hydroxylated α-Al2O3(0001) with 15.3 bridging OH/nm², reaction O-H* + O-SiMe2(NMe2)* → (O)2SiMe2* + HNMe2 (later ligand exchange; following O-H* + SiMe2(NMe2)2 → O-SiMe2(NMe2)* + HNMe2; the grafted Si is bonded to one O of the surface), surface cell area 1.37 nm² by ωB97M-V//r2SCAN+rVV10 (remark: r2SCAN+rVV10 missed its lab check on barriers) → activation barrier 1.00 eV, reverse barrier (from the adsorbed products) 0.96 eV
H-covered Si(111) with one adatom bound to each topmost Si, etch step (*Si)Ge(OH)3 + HCl(g) → *SiH + GeCl(OH)3(g) (HCl breaking the last Ge-Si back bond), 1.15 nm² supercell by HSE06-D3(BJ)//r2SCAN+rVV10 (remark: r2SCAN+rVV10 missed its lab check on barriers) → activation barrier (from the adsorbed state) 1.78 eV, transition-state energy (relative to the separated reactants) 1.33 eV, reverse barrier (from the adsorbed products) 1.65 eV
amorphous SiO2 with 4.1 OH per nm², reaction acetone → C3H6O* (in which the surface's O-Si bond parts), 1.45 nm² cell by HSE06-D3(BJ)//r2SCAN+rVV10 (remark: r2SCAN+rVV10 missed its lab check on barriers; one patch of a glass that a learned potential made; the slab has a lower form) → activation barrier (from the adsorbed state) 2.17 eV, transition-state energy (relative to the separated reactants) 0.96 eV
Si0.5Ge0.5(100)-(2×1):H (one H per dimer atom), etch step (*Ge)2SiH2 → the surface without it + SiH2(g) (SiH2 leaving; once the site has reacted with 1 H2), central Si with r(Si–H) = 1.49, 1.49 Å and r(Si–Ge) = 2.38, 2.38 Å before reaction, scissile bond 2.38 Å, A_cell = 1.22 nm² by r2SCAN+rVV10 (remark: this method missed its lab check on barriers; no saddle was found; one random arrangement of the alloy) → activation barrier 4.42 eV
NH2/H-terminated AlN(10-10), with one NH2 per surface Al and one H per surface N, reaction N-AlCl2* + H → N-AlCl* + HCl (ligand's removal by a hydrogen atom; following N-H* + AlCl3 → N-AlCl2* + HCl; the grafted Al is bonded to one N and two NH2 of the surface), surface cell area 0.93 nm² by r2SCAN+rVV10 (remark: not checked against measurements) → activation barrier (from the adsorbed state) 0.88 eV, transition-state energy (relative to the separated reactants) 0.73 eV, reverse barrier (from the adsorbed products) 0.06 eV, overall barrier (largest rise from any state to a later one, desorption included) 1.00 eV
amorphous HfO2 surface bearing 6.7 OH groups per nm², reaction O-H* + SiMe3(NMe2) → O-SiMe3* + HNMe2 (SiMe3(NMe2) = (dimethylamino)trimethylsilane), 1.19 nm² surface unit cell by optB88-vdW//r2SCAN+rVV10 (remark: r2SCAN+rVV10 missed its lab check on barriers; one patch of a glass that a learned potential made) → activation barrier (from the adsorbed state) 0.73 eV, transition-state energy (relative to the separated reactants) -0.45 eV
a-Si3N4 with an areal density of 4.3 per nm² for NH2 and 4.3 per nm² for NH, reaction N-H* + Mo(NMe2)4 → N-Mo(NMe2)3* + HNMe2 (Mo(NMe2)4 = tetrakis(dimethylamido)molybdenum), 1.16 nm² surface unit cell by ωB97M-V//r2SCAN+rVV10 (remark: r2SCAN+rVV10 missed its lab check on barriers; its edge-sharing tetrahedra may be unusually reactive; one patch of a glass that a learned potential made; the adsorbed and transition states count from slightly different forms of the surface; the slab has a lower form) → activation barrier (from the adsorbed state) 0.79 eV
otherwise H-passivated 4H-SiC(000-1) surface with bilayer-high steps, reaction F* + H* → HF(g) (recombinative desorption) at an atom of a step's edge and a top atom bonded to it (Si-F and C-H), surface cell area 2.62 nm² by RPBE//r2SCAN+rVV10 (remark: r2SCAN+rVV10 missed its lab check on barriers; the saddle may be that of another motion) → activation barrier 3.59 eV, reverse barrier (from the adsorbed products) -0.01 eV, overall barrier (largest rise from any state to a later one, desorption included) 3.74 eV